optPBE-vdW gives Ag2Ca3 in P-3m1 an atomic volume of 30.2 Å³/atom.

PBEsol gives BAl6P6As in R3m an atomic volume of 19.5 Å³/atom.

r²SCAN predicts that AlZnCuSe3 in Cm has an atomic volume of 22.0 Å³/atom.

LDA gives ordered Si0.4Ge0.6 in R-3m an atomic volume of 21.4 Å³/atom.

LAK gives AlGe2Sb in I-42d ((001) plane strained biaxially by +1.6%) an atomic volume of 28.4 Å³/atom.

BEEF-vdW predicts that Cs2GeCl5I in I4mm (+0.75% biaxial strain in the (110) plane) has an atomic volume of 36.3 Å³/atom.

LDA predicts that τ-MnAl in P4/mmm has an atomic volume of 12.3 Å³/atom.

MS1 gives Cu4PtAg in F-43m an atomic volume of 12.7 Å³/atom.

r²SCAN predicts that A15 GaV3 has an atomic volume of 13.4 Å³/atom.

optB88-vdW predicts that HfZr2Co3Zn3In3 in Imm2 has an atomic volume of 16.3 Å³/atom.

PET-OMat-S (machine-learned potential) predicts that wurtzite-derived Mg2SbN3 in Cmc21 has an atomic volume of 13.9 Å³/atom.

r²SCAN gives ordered Cd0.5Zn0.5S0.5Se0.5 in Pmn2_1 an atomic volume of 24.0 Å³/atom.